Computed values

| Crystal | Space group | System | Method | Remark | Result | experimental value |
|---|---|---|---|---|---|---|
| Cu8WMo3Te16 | #115 | - | r2SCAN+rVV10 | - | bulk modulus 27 GPa | - |
| RbPtGa2 | #166 | - | r2SCAN+rVV10 | - | net moment 0.00 μB per atom | - |
| Na2Tl5Ag3Mg2Hg2S14 | #12 | (711) surface plane | r²SCAN | - | surface energy 0.24 J/m² | - |
| Ca3Cd2O4(OH)F | #166 | - | HSE06+D3 | - | net moment 0.00 μB per atom | - |
| Cs2GeCl4 | #12 | (10-1) surface plane | r2SCAN+rVV10 | - | surface energy 0.22 J/m² | - |
| NdPdGa | #62 | - | r²SCAN | - | volume 20.9 Å³ per atom | - |
| SrNiGa2Ge | #107 | (110) surface plane, spin polarization neglected | r²SCAN | - | work function 3.77 eV | - |
| Sn3SiO4(PO4)2 | P212121 | - | HSE | - | calculated band gap 5.22 eV | - |
| Hf2BBi2 | #166 | - | r²SCAN | - | energy of formation -0.46 eV per atom | - |
| Hf2Ti4N5 | #12 | - | r²SCAN | - | bulk modulus 236 GPa | - |
| Ra3(AsO4)2 | #147 | - | r²SCAN | without LO-TO splitting | top optical phonon 891 cm⁻¹ | - |
| LiNiN | #26 | - | HSE | - | calculated least direct gap 2.47 eV | - |
| MnCoGe2 | #4 | - | r²SCAN | - | shear modulus 72 GPa; Young's modulus 180 GPa | - |
| Bi4GeTe4 | #164 | - | rev-vdW-DF2 | - | density 7.90 g/cm³; energy above competing phases 30 meV/atom; states at Fermi level 0.02 per eV per atom | - |
| Ca2AgReO6 | #14 | - | r²SCAN | - | calculated least direct gap 1.32 eV; calculated band gap with spin-orbit coupling 1.23 eV | - |
| SrRhGe3 | P4/nmm | (103) surface | r²SCAN | - | work function 3.67 eV | - |
| BaCa2O3 | #164 | - | r²SCAN | - | density 4.58 g/cm³; energy above competing phases 89 meV/atom; cohesive energy 5.43 eV/atom | - |
| Ag7HgMnGa7O8S8 | #1 | - | r2SCANh | - | density 5.12 g/cm³; energy above competing phases 113 meV/atom | - |
| In2Al2TeS5 | #144 | - | HSE | - | calculated band gap 2.73 eV | - |
| In2P3N7 | P-421m | - | DD-RSH-CAM with spin-orbit coupling | - | calculated excess of the least direct gap over the band gap by DD-RSH-CAM 0.53 eV | - |
| In6Ga7BiP14 | R3 | - | r2SCANh | - | volume 23.3 Å³ per atom | - |
| Nd6Y6B5I49 | #5 | - | HSE | 4f levels left out | calculated band gap 3.42 eV | - |
| GaAs (gallium arsenide) | - | - | SCAN | - | energy of formation -0.38 eV per atom | formation enthalpy = -71 kJ/mol (298 K) |
| Rb5CuPu6Cl36 | #146 | - | r2SCAN+U | - | density 3.31 g/cm³; energy above competing phases 81 meV/atom | - |
| Mg3MoN4 | #217 | (100) surface plane, slab: large | the study of adsorption in HSE06 (starting from r2SCAN's structures) | - | adsorption energy of H by HSE06 -0.71 eV | - |
| RbY(CN2)2 | #60 | - | r²SCAN | - | calculated band gap 4.21 eV | - |
| Rb2Cu2HfSe4 | #132 | hydrogen interstitial defect | the study of a defect (r2SCAN, against HSE06's band edges) | - | formation energy of interstitial H⁺ at the valence-band top 0.88 eV | - |
| ZrGa2 | Imma | (001) surface | r²SCAN | - | surface energy 1.49 J/m² | - |
| CsAlAs2SeS4 | #1 | germanium on the arsenic site | r2SCAN, against HSE06's band edges | - | defect's acceptor level, above the valence-band top 1.44 eV; defect's deepest level, from the nearer band edge 1.26 eV | - |
| CuAlSi2P4 | P-42m | - | r²SCAN | - | net moment 0.00 μB per atom | - |
| Li2TaO3 | #71 | (105) surface plane | r²SCAN | - | work function 1.70 eV | - |
| Ag3Au(SO4)Te | #198 | - | r²SCAN | - | energy of formation -0.65 eV per atom | - |